Simulation summary

According to r2SCAN+rVV10, La$_{10}$Ge$_{3}$Se$_{7}$ (C2/m) has a ⟨q$_{Bader}$⟩(La) of 1.58 e, a ⟨q$_{Bader}$⟩(Ge) of -1.89 e and a ⟨q$_{Bader}$⟩(Se) of -1.45 e. At the r2SCAN meta-GGA level, ScMnCu4 (F-43m) shows a ⟨q$_{Bader}$⟩(Sc) of 1.57 e, a ⟨q$_{Bader}$⟩(Mn) of 0.46 e and a ⟨q$_{Bader}$⟩(Cu) of -0.51 e. According to r2SCAN meta-GGA, RbNiPuS$_{3}$ (Cmcm) has a ⟨q$_{Bader}$⟩(Rb) of 0.84 e, a ⟨q$_{Bader}$⟩(Ni) of 0.54 e, a ⟨q$_{Bader}$⟩(Pu) of 1.86 e and a ⟨q$_{Bader}$⟩(S) of -1.08 e. According to r2SCAN meta-GGA, Y$_{3}$InGa$_{3}$ (C2/m) has a ⟨q$_{Bader}$⟩(Y) of 1.52 e, a ⟨q$_{Bader}$⟩(In) of -0.61 e and a ⟨q$_{Bader}$⟩(Ga) of -1.32 e. At the r2SCAN meta-GGA level, Mo$_{2}$Pd$_{6}$Ag (P$\bar{6}$m2) shows a ⟨q$_{Bader}$⟩(Mo) of 0.61 e, a ⟨q$_{Bader}$⟩(Pd) of -0.22 e and a ⟨q$_{Bader}$⟩(Ag) of 0.12 e. At the r2SCAN+U level, Cs2PuI4Cl2 (C2/m) shows a ⟨q$_{Bader}$⟩(Cs) of 0.86 e, a ⟨q$_{Bader}$⟩(Pu) of 2.02 e, a ⟨q$_{Bader}$⟩(I) of -0.59 e and a ⟨q$_{Bader}$⟩(Cl) of -0.68 e. At the r2SCAN meta-GGA level, LiCeZrS$_{4}$ (Imma) shows a ⟨q$_{Bader}$⟩(Li) of 0.91 e, a ⟨q$_{Bader}$⟩(Ce) of 1.90 e, a ⟨q$_{Bader}$⟩(Zr) of 2.21 e and a ⟨q$_{Bader}$⟩(S) of -1.25 e. At the r2SCAN+U level, K$_{2}$CoCr$_{4}$O$_{14}$·2H$_{2}$O (P$\bar{1}$) shows a ⟨q$_{Bader}$⟩(K) of 0.91 e, a ⟨q$_{Bader}$⟩(Co) of 1.54 e, a ⟨q$_{Bader}$⟩(Cr) of 2.19 e, a ⟨q$_{Bader}$⟩(O) of -0.92 e and a ⟨q$_{Bader}$⟩(H) of 0.63 e. At the r2SCAN meta-GGA level, SrCa$_{2}$MgAu$_{4}$ (R$\bar{3}$m) shows a ⟨q$_{Bader}$⟩(Sr) of 1.38 e, a ⟨q$_{Bader}$⟩(Ca) of 1.39 e, a ⟨q$_{Bader}$⟩(Mg) of 1.53 e and a ⟨q$_{Bader}$⟩(Au) of -1.42 e. At the r2SCAN meta-GGA level, Ba$_{2}$PdPtIn$_{4}$ (Amm2) shows a ⟨q$_{Bader}$⟩(Ba) of 1.23 e, a ⟨q$_{Bader}$⟩(Pd) of -1.00 e, a ⟨q$_{Bader}$⟩(Pt) of -1.39 e and a ⟨q$_{Bader}$⟩(In) of -0.02 e. At the r2SCAN meta-GGA level, YPd3S4 (Pm-3n) shows a ⟨q$_{Bader}$⟩(Y) of 2.07 e, a ⟨q$_{Bader}$⟩(Pd) of 0.30 e and a ⟨q$_{Bader}$⟩(S) of -0.74 e. According to r2SCAN meta-GGA, SrMgGa (P4/nmm) has a ⟨q$_{Bader}$⟩(Sr) of 1.28 e, a ⟨q$_{Bader}$⟩(Mg) of 1.32 e and a ⟨q$_{Bader}$⟩(Ga) of -2.59 e. According to r2SCAN meta-GGA, Sr2Pd2Ga (C2/c) has a ⟨q$_{Bader}$⟩(Sr) of 1.30 e, a ⟨q$_{Bader}$⟩(Pd) of -1.14 e and a ⟨q$_{Bader}$⟩(Ga) of -0.33 e. At the r2SCAN meta-GGA level, Ca2MnRh4Ge3 (P-4m2) shows a ⟨q$_{Bader}$⟩(Ca) of 1.43 e, a ⟨q$_{Bader}$⟩(Mn) of 0.68 e, a ⟨q$_{Bader}$⟩(Rh) of -0.89 e and a ⟨q$_{Bader}$⟩(Ge) of 0.01 e. According to r2SCAN+U, Np$_{6}$PuO$_{12}$ (P$\bar{1}$) has a ⟨q$_{Bader}$⟩(Np) of 2.33 e, a ⟨q$_{Bader}$⟩(Pu) of 2.10 e and a ⟨q$_{Bader}$⟩(O) of -1.34 e. At the r2SCAN meta-GGA level, La2S6O21 (P-1) shows a ⟨q$_{Bader}$⟩(La) of 2.43 e, a ⟨q$_{Bader}$⟩(S) of 4.02 e and a ⟨q$_{Bader}$⟩(O) of -1.38 e.